Simulation summary

## amorphous Hf36Nb29Y29Si6 oxide
r2SCAN+rVV10 results
remark: a learned potential made the glass
constant-volume specific heat (harmonic approximation, 100 K): 0.153 J/g·K
constant-volume specific heat (harmonic approximation, 150 K): 0.232 J/g·K
constant-volume specific heat (harmonic approximation, 200 K): 0.293 J/g·K
constant-volume specific heat (harmonic approximation, 250 K): 0.339 J/g·K
constant-volume specific heat (harmonic approximation, 300 K): 0.372 J/g·K
constant-volume specific heat (harmonic approximation, 400 K): 0.416 J/g·K

## Ni–B metallic glass (83 at.% Ni and 17 at.% B)
r2SCAN results
remark: a learned potential made the glass
constant-volume specific heat (harmonic approximation, 500 K): 0.469 J/g·K
constant-volume specific heat (harmonic approximation, 600 K): 0.476 J/g·K

## a-SiGeAlOx (Si:Ge:Al = 56:24:20)
r2SCAN+rVV10 results
remark: a learned potential made the glass
constant-volume specific heat (harmonic approximation, 500 K): 0.848 J/g·K
constant-volume specific heat (harmonic approximation, 600 K): 0.898 J/g·K

## a-Si0.289C0.373N0.337:H (17 at.% H, 2.138 g/cm3)
r2SCAN+rVV10 results
remark: a learned potential made the glass
constant-volume specific heat (harmonic approximation, 100 K): 0.214 J/g·K
constant-volume specific heat (harmonic approximation, 150 K): 0.388 J/g·K
constant-volume specific heat (harmonic approximation, 200 K): 0.552 J/g·K
constant-volume specific heat (harmonic approximation, 250 K): 0.699 J/g·K
constant-volume specific heat (harmonic approximation, 300 K): 0.828 J/g·K
constant-volume specific heat (harmonic approximation, 400 K): 1.03 J/g·K